r2SCAN predicts that orthorhombic Ni₂As (Cmc2₁) has a volume of 12 Å³ per atom. r2SCAN gives PdPt2Cu3Ag12Au18 (P-3m1) a volume of 17 Å³ per atom. r2SCAN gives cubic ScHf₃C₃N (Pm3̄m) a net magnetic moment of 0.0 μB per atom. r²SCAN+U predicts that Sr3CrO5 (P4/ncc) (element: O) has an energy of a vacancy of O in a face of 3.48 eV. HSE06 gives kotoite-type Cd₃(BO₃)₂ a calculated least direct gap of 3.22 eV, a calculated band gap with spin-orbit coupling of 3.22 eV, a density of 5.80 g/cm³ and an energy above competing phases of -13 meV/atom. r²SCAN+rVV10 gives Nb5V7O30 (P2) a volume of 13 Å³ per atom. r²SCAN+rVV10 gives monoclinic Ba₆AgS₅ (C2/m) a shear modulus of 20 GPa and a Young's modulus of 52 GPa. r2SCAN predicts that a (2 0 3)-oriented surface of monoclinic V₃₂N₃ (P2/m) has a surface energy of 2.8 J/m². r2SCAN predicts that a (1 0 0)-oriented surface of monoclinic NbCu₂Au₁₅In₂ (Pm) has an adsorption energy of whole H2 in r2SCAN of -0.19 eV. r2SCAN gives kyanite (Al₂SiO₅) a hole self-trapping energy of 0.81 eV and a depth of the self-trapped hole's level of 2.27 eV. RPA on RPBE's orbitals, for r²SCAN's lowest face gives PdAl (P213) a surface energy by the RPA of 1.74 J/m². the study of a defect in HSE06 (with r²SCAN's lattice and size correction) gives Ba on Rb's site in Cs2Rb3Sr2Ta2O8F3 (C2) a defect's deepest level by HSE06, from the nearer band edge of 0.33 eV and a dopant donor level below the conduction-band bottom, by HSE06 of 0.33 eV.